Calculated properties

orthorhombic antipolar Hf0.5Zr0.5O2 (space group No. 61, Pbca) containing magnesium on 3.12% of its cation sites and charge-balancing oxygen vacancies on 1.56% of its O sites, clamped to the polar phase's (001) plane at -3% biaxial strain, in its own lowest orientation, one quasi-random Zr16Hf15MgO63 cell
functional: HSE06 on r2SCAN+rVV10 geometries
remark: not checked against measurements
computed bandgap (counting any defect levels): 5.5 eV

HfZrO4 in P21, Ti on Zr's site, an ordered alloy
functional: r2SCAN with HSE06 band edges
remark: less sure for a partly filled d or f shell; the host's gap may be too narrow; this method missed its lab check
(0/−1) CTL above the VBM: 3.97 eV
(0/−1) CTL below the CBM: 1.74 eV
(−1/−2) CTL above the VBM: 4.92 eV
(−1/−2) CTL below the CBM: 0.78 eV

an O vacancy with added 2 H near the interface of amorphous SiO2 on amorphous InGaZnO4, 0.8 Å into the amorphous InGaZnO4 from interface 1
functional: HISS
remark: one site in one model; a lower structure may be missing; the passivant doesn't stay bonded at the defect; not checked against measurements
binding energy against dissociation into 2 free H atoms (positive = bound), with charge +2 conserved: 5.63 eV
energy released on binding 2 free H atoms, for EF = E_CBM of amorphous InGaZnO4: 5.63 eV

clean Cu(111) surface, reaction [C6H6N]* + HfCpCl3 → Cl* + [C6H6N]Hf(C5H5)Cl2 (HfCpCl3 = trichloro(cyclopentadienyl)hafnium) at a full inhibitor layer of aniline (bound by aniline → C6H6N* + ½ H2; 5.4 per nm²), less one molecule per cell,, 1.48 nm² cell, gas at 10 Pa
functional: transition-state theory on optB88-vdW//r2SCAN+rVV10
remark: not checked against measurements; a lower path may exist; with estimated vibrations
log10 of the site-normalised net rate (s⁻¹) at 150 °C, parallel reactions not considered: -26.3
log10 of the site-normalised net rate (s⁻¹) at 250 °C, parallel reactions not considered: -21.5
log10 of the site-normalised net rate (s⁻¹) at 350 °C, parallel reactions not considered: -18.2

Rh_4/SiO2(101) (α-cristobalite, 2.4 OSiMe3 nm⁻², 2.4 OH nm⁻²), lowest form found, unreacted with the surface
functional: HSE06+D3(BJ)//r2SCAN+rVV10
remark: the same calculation in r2SCAN+rVV10 missed its lab check; an atom lies within the surface; may include a change of the surface itself; rests on an intact structure that is metastable against reacting with the surface
Eb/n relative to isolated adatoms (positive = attractive): 0.89 eV

NH2/NH-terminated amorphous Si3N4 (4.3 NH2/nm², 4.3 NH/nm²), HfI4 adsorbed on a full inhibitor layer of acetic acid (bound by AcOH + NH2* → C2H3O2* + NH3; 4.3 per nm²), 1.16 nm² cell
functional: HSE06-D3(BJ)//r2SCAN+rVV10
remark: not checked against measurements; one patch of a glass that a learned potential made; the slab has a lower form
adsorption energy of the intact molecule, negative when bound: -1.61 eV

bare Ru(0001), reaction [C6H5N]H* + Hf(NEtMe)4 → [C6H5N]Hf(NEtMe)3* + HNEtMe (Hf(NEtMe)4 = tetrakis(ethylmethylamido)hafnium) at a full inhibitor layer of aniline (bound by aniline → C6H6N* + ½ H2; 1.9 per nm²), 1.57 nm² cell
functional: r2SCAN+rVV10
remark: not checked against measurements
apparent barrier (transition state vs. separated reactants): -0.59 eV
reaction barrier from the adsorbed state: 0.60 eV
energy of the adsorbed products relative to the separated reactants: -1.57 eV
ΔE_rxn (separated reactants → separated products): -0.94 eV

Y3Ag3Ga8 in Immm, orthorhombic, r2SCAN structure, axes a < b < c
functional: HSE06 + Boltzmann transport with a constant relaxation time
remark: the same calculation in r2SCAN missed its lab check on Hall coefficients for a constant mean free path
weak-field ordinary Hall coefficient at 295 K with the magnetic field along the a axis: -14.3 ×10⁻¹⁰ m³/C
ordinary Hall effect (OHE) coefficient in a weak b-axis magnetic field at 295 K (negative for electrons): -5.86 ×10⁻¹⁰ m³/C
ordinary weak-field Hall coefficient at 295 K with the field along the c axis (negative for electron-like carriers): -18.2 ×10⁻¹⁰ m³/C
ordinary RH at 295 K (low-field limit, directional average, negative if electron-like): -12.8 ×10⁻¹⁰ m³/C